## (100)-oriented RhLaBa2 surface in #129, 10.2 Å thick film
PET-OMat-S (machine-learned potential) results
E_surf: 0.43 J m⁻²

## cherepanovite (rhodium monoarsenide), (100) slab, 8.4 Å thick film
WC results
remark: doubtful: it includes the strain energy of another functional's geometry
E_surf: 1.88 J m⁻²

## (100)-oriented AlGa2Fe6 surface in #12, 5.9 Å thick film
PBEsol results
E_surf: 2.17 J m⁻²

## (110)-oriented Mo3W surface in #225, 8.9 Å thick film
MACE-MPA-0 (machine-learned potential) results
E_surf: 2.90 J m⁻²

## (001)-oriented Ti3CN2 surface in #63, 8.5 Å thick film
N12 results
remark: doubtful: it includes the strain energy of another functional's geometry
E_surf: 1.43 J m⁻²

## (11-20)-oriented Mo3W2Nb4 surface in #164, 9.0 Å thick film
r²SCAN results
E_surf: 2.83 J m⁻²

## (001)-oriented strontium nitride fluoride surface in #227, 7.9 Å thick film
SevenNet-l3i5 (machine-learned potential) results
E_surf: 0.43 J m⁻²

## (100)-oriented CrMoW surface in #129, 4.6 Å thick film
MACE-MPA-0 (machine-learned potential) results
E_surf: 3.25 J m⁻²